ScTi5Co6 (space group C2/m), Zr_Ti (site 2 of 3), substitution level 1/10 / DFT (PBEsol) / N(E) within ~0.4 eV of EF 1.033 states/eV per atom / spin polarization near the Fermi level 7.61 % / maximum local spin moment 0.662 Bohr magnetons
ZrV4W (space group F-43m), neutral Vac_Zr, calculated in a cell of 24 atoms / HSE06 hybrid DFT / N(E) within ~0.4 eV of EF 0.769 states/eV per atom
ZrVB4 (space group P6/mmm), Y_Zr, substitution level 1/4 / HSE06 hybrid DFT / N(E) within ~0.4 eV of EF 0.216 states/eV per atom
Mg4RhGa (space group I4/mcm) / OFR2 / N(E) within ~0.4 eV of EF 0.381 states/eV per atom
NiAuCu2Zn4 (space group R-3m), neutral Au vacancy, 32-atom cell / DFT-LDA / N(E) within ~0.4 eV of EF 0.311 states/eV per atom
Fe2HfSi2 (space group Pbcm) / r2SCAN meta-GGA / N(E) within ~0.4 eV of EF 0.495 states/eV per atom / spin polarization near the Fermi level 10.74 % / maximum local spin moment 1.758 Bohr magnetons
Sc3NiAu2 (space group P-3m1), Pt_Au (site 3 of 3), x_Pt = 8.33% / DFT-LDA / N(E) within ~0.4 eV of EF 0.784 states/eV per atom
Hf3Zr3FeBi2 (space group P31m) / r2SCAN meta-GGA (remark: doubtful: the cell's symmetry or starting geometry may have kept it from a lower structure) / N(E) within ~0.4 eV of EF 0.853 states/eV per atom
MgCu3O4 (space group Pm-3m) / r2SCAN+D3(BJ) / N(E) within ~0.4 eV of EF 0.529 states/eV per atom
Pt5Au4 (space group I4/mmm), neutral V_Au, calculated in a cell of 27 atoms / r2SCAN meta-GGA / N(E) within ~0.4 eV of EF 0.966 states/eV per atom
A15 V3Pd (space group Pm-3n), Au substituting for Pd, 1 in 8 / v2-sregTM / N(E) within ~0.4 eV of EF 1.336 states/eV per atom
Hf7C2N5 (space group I4/mmm) / optB86b-vdW / N(E) within ~0.4 eV of EF 0.248 states/eV per atom
YSc2N3 (space group P-3m1), neutral V_Y, calculated in a cell of 24 atoms / DFT (PBEsol) / N(E) within ~0.4 eV of EF 0.372 states/eV per atom
Ti5Rh3 (space group P63/mcm), neutral V_Rh, calculated in a cell of 32 atoms / HSE06 hybrid DFT / N(E) within ~0.4 eV of EF 0.802 states/eV per atom
Hf3Zr4TaN8 (space group R-3m), Ti_Zr (site 1 of 2), substitution level 1/8 / SG4 / N(E) within ~0.4 eV of EF 0.334 states/eV per atom
La3Pt2Si4 (space group C2/m), neutral V_La (site 1 of 2), calculated in a cell of 27 atoms / HISS / N(E) within ~0.4 eV of EF 0.413 states/eV per atom
WAlC2 (space group P3m1), N_C (next to 1 Al and 3 W), substitution level 1/18 / BLYP / N(E) within ~0.4 eV of EF 0.389 states/eV per atom
Ba2Pt6GaGe (space group R-3m), neutral V_Ba, calculated in a cell of 30 atoms / DFT (PBEsol) / N(E) within ~0.4 eV of EF 0.356 states/eV per atom
Ba2Au3Zn4Sn (space group C222), Cu substituting for Zn (site 2 of 3), 1 in 12 / DFT (PBEsol) / N(E) within ~0.4 eV of EF 0.480 states/eV per atom
SrNiGe2 (space group R-3m), neutral V_Sr, calculated in a cell of 32 atoms / r2SCAN meta-GGA / N(E) within ~0.4 eV of EF 0.387 states/eV per atom
Ta4W3Mo4 (space group C2/m) / HSE06 hybrid DFT / N(E) within ~0.4 eV of EF 0.444 states/eV per atom
Ti2V2Mn (space group Fmmm) / r2SCAN meta-GGA / N(E) within ~0.4 eV of EF 1.166 states/eV per atom
FeNi7 (space group P4/mmm), neutral Ni vacancy (site 3 of 3), 32-atom cell / r2SCAN meta-GGA / N(E) within ~0.4 eV of EF 0.883 states/eV per atom / spin polarization near the Fermi level -67.74 % / net magnetic moment of the simulation cell (spin only) 31.19 Bohr magnetons / maximum local spin moment 3.193 Bohr magnetons
LaCu2Sb2Se2O4 (space group Fmmm), Ag_Cu, substitution level 1/6 / rVV10 (remark: doubtful: it relaxed to a cell whose proportions differ from the given one's by over 8%) / N(E) within ~0.4 eV of EF 0.292 states/eV per atom